{"formula": "CoTi2Se4(110) slab", "sg": "C2/m, no. 12", "case": "10.0 Å film", "xc": "DFT (PBEsol)", "surface energy [J/m2]": 0.81}
{"formula": "MgSiPAs(010) slab", "sg": "Cc, no. 9", "case": "16.5 Å film", "xc": "SCAN", "remark": "doubtful: it includes the strain energy of another functional's geometry", "surface energy [J/m2]": 0.86}
{"formula": "Ga5NPAs3", "sg": "Cm", "case": "(010) surface, 7.6 Å film", "xc": "r2SCAN+D3(BJ)+SOC", "remark": "doubtful: it includes the strain energy of another functional's geometry", "surface energy [J/m2]": 0.81}
{"formula": "Mn2Pd3Au6", "sg": "C2/m", "case": "(001) surface, 9.8 Å film", "xc": "PET-OMat-S (machine-learned potential)", "surface energy [J/m2]": 1.26}